{"compound": "C8O4Se2", "space_group": "Pca21, No. 29", "method": "HSE06+D3(BJ)", "mean electron effective mass [m_e]": 2.51}
{"compound": "hexagonal BN", "system": "ε_[1-100] = -3.6%, uniaxial", "method": "rSCAN", "mean electron effective mass [m_e]": 0.54}
{"compound": "C8H32N4O16P4", "space_group": "I-4, No. 82", "system": "under 2 GPa", "method": "TASK", "mean electron effective mass [m_e]": 1.26}
{"compound": "C9H5N", "space_group": "P-1, No. 2", "method": "AK13", "remark": "doubtful", "mean electron effective mass [m_e]": 4.55}
{"compound": "Pb3MgTeS2Se", "space_group": "P1, No. 1", "system": "under 1 GPa", "method": "vdW-DF-cx", "mean electron effective mass [m_e]": 0.26}
{"compound": "wurtzite-derived Mg2PN3", "method": "HSE06", "mean electron effective mass [m_e]": 0.40}
{"compound": "GeSn2Zn3O6", "space_group": "P4mm, No. 99", "system": "under 3 GPa", "method": "LDA", "mean electron effective mass [m_e]": 0.67}
{"compound": "NiSrTeO6", "space_group": "P312, No. 149", "method": "r2SCAN", "mean electron effective mass [m_e]": 2.23}